| Compound | Space group | Theory | Result |
|---|---|---|---|
| Al4 Ga2 Pt1 Y1 | P4/mmm, No. 123 | DFT-r2SCAN | Y 4d orbital occupancy per atom 2.0; yttrium 4d band centre (filled states only, Fermi level at zero) -2.70 eV; Pt 5d orbital occupancy per atom 9.0; platinum 5d band centre (filled states only, Fermi level at zero) -4.96 eV; Ga 4s orbital occupancy per atom 1.0; gallium 4s band centre (filled states only, Fermi level at zero) -7.55 eV |
| Bi2 Sb2 Sr5 | Cmce, No. 64 | r²SCAN+rVV10 | Sb 5p orbital occupancy per atom 4.4; barycentre of the filled part of the Sb 5p band referenced to the valence band edge Ev -2.49 eV |
| Bi1 C2 Ga1 Y4 | P-6m2, No. 187 | DFT-r2SCAN | Y 4d orbital occupancy per atom 1.9; Ga 4s orbital occupancy per atom 1.4; gallium 4s band centre (filled states only, Fermi level at zero) -5.43 eV; Ga 4p orbital occupancy per atom 2.2; gallium 4p band centre (filled states only, Fermi level at zero) -0.99 eV; C 2p orbital occupancy per atom 3.4 |
| La5 O1 Si3 | I4/mcm, No. 140 | DFT-r2SCAN | O 2p orbital occupancy per atom 4.6; oxygen 2p band centre (filled states only, Fermi level at zero) -5.08 eV |
| SmNi2As2 | I4/mmm | DFT-r2SCAN | Sm 5d orbital occupancy per atom 2.3; samarium 5d band centre (filled states only, Fermi level at zero) -3.19 eV; Ni 3d orbital occupancy per atom 8.9; nickel 3d band centre (filled states only, Fermi level at zero) -2.18 eV; As 4s orbital occupancy per atom 1.6; arsenic 4s band centre (filled states only, Fermi level at zero) -12.43 eV |
| Al10 Fe2 Sr1 | Cmcm, No. 63 | DFT-r2SCAN | Fe 3d orbital occupancy per atom 7.1; iron 3d band centre (filled states only, Fermi level at zero) -1.95 eV; Al 3p orbital occupancy per atom 2.2; aluminum 3p band centre (filled states only, Fermi level at zero) -3.89 eV |
| Cl1 F5 Tc1 Tl2 | I4mm, No. 107 | DFT-r2SCAN | Tl 6s orbital occupancy per atom 1.9; barycentre of the filled part of the Tl 6s band referenced to the valence band edge Ev -3.09 eV; Tl 6p orbital occupancy per atom 0.4; barycentre of the filled part of the Tl 6p band referenced to the valence band edge Ev -3.74 eV; Tc 4d orbital occupancy per atom 4.6; barycentre of the filled part of the Tc 4d band referenced to the valence band edge Ev -3.24 eV |
| Cu2C2N3H2Cl2 | Imma | DFT-r2SCAN | Cu 3d orbital occupancy per atom 9.5; copper 3d band centre (filled states only, Fermi level at zero) -2.02 eV; C 2p orbital occupancy per atom 2.5; carbon 2p band centre (filled states only, Fermi level at zero) -6.75 eV; N 2p orbital occupancy per atom 3.6; nitrogen 2p band centre (filled states only, Fermi level at zero) -6.24 eV |